[r²SCAN] HfO2 (space group Pca2_1, orthorhombic), Si–vacancy complex (Si_Hf–Vac_Hf), charge -4, C1 symmetry, local vibrational mode: the highest of 3, mainly a stretch of O-Si (remark: its lab check passed, but had no case like this): isotope shift of the harmonic wavenumber (³⁰Si in place of ²⁸Si at the defect's Si) = -13.2 cm-1, isotope shift of the harmonic wavenumber (¹⁸O in place of ¹⁶O at an O 1.58 Å from the defect's Si) = -34.2 cm-1
[r²SCAN] wurtzite GaN, B–Fe complex (B_Ga–Fe_Ga), charge 0, C1 symmetry, local vibrational mode: the highest of 7 (remark: may lie within the host's longitudinal optical band): isotope shift of the harmonic wavenumber (¹⁰B in place of ¹¹B at the defect's B) = 15.1 cm-1